Simulation summary

| crystal | symmetry | system | method | remark | bulk modulus B_0 [GPa] |
|---|---|---|---|---|---|
| ScTiIr | P-62m | - | DFT-PBEsol | - | 144 |
| AlSc6N7 | Immm | - | HSE12s | - | 229 |
| NiCaC2 | Amm2 | - | DFT-r2SCAN | - | 120 |
| PtSnHf2Te8 | P3m1 | - | rVV10 | - | 35 |
| La4In4SeS | C2/m | - | SevenNet-l3i5 (machine-learned potential) | - | 47 |
| PbAgSc | F-43m | - | PET-MAD-S 1.6 (machine-learned potential) | - | 69 |
| Ca3SeTe2 | Immm | - | rev-vdW-DF2 | - | 44 |
| CoCu3 | R-3m | - | DFT-PBEsol | - | 181 |
| Zr3ScCd4 | I4mm | - | MACE-MPA-0 (machine-learned potential) | - | 62 |
| AlGa4In2N7 | Imm2 | - | DFT-PBEsol | - | 172 |
| Cu2AuZr | Pmm2 | - | DFT-PBEsol | - | 149 |
| ZrTiTe4Br4 | C2 | - | rVV10 | - | 23 |
| Zr5C2N3 | P-6m2 | - | DFT-PBEsol | - | 221 |
| TeO3 | R-3c | at 4 GPa | DFT-r2SCAN | - | 135 |
| InSnNi2 | P4/mmm | - | DFT-HSE06 | - | 131 |
| Pt3AuAl8 | Pm-3m | - | PET-MAD-S 1.6 (machine-learned potential) | - | 115 |
| Ge4TeSSe6 | P3m1 | - | rVV10 | - | 32 |
| WAlScO6 | P-31c | - | MACE-MPA-0 (machine-learned potential) | - | 162 |
| ZrY2O5 | Cmcm | - | SevenNet-0 (machine-learned potential) | - | 141 |
| PtCo2Nb | Fm-3m | - | DFT-HSE06 | doubtful: the cell is unstable against strain in DFT | 209 |
| PbNb5 | Cmmm | - | DFT-PBEsol | - | 170 |
| Ru2VZr | P4/mmm | - | DFT-PBEsol | - | 222 |
| PdPtFe2 | Cmmm | - | DFT-PBEsol | - | 215 |
| ZrSc2CaO6 | R-3 | - | DFT-r2SCAN | - | 142 |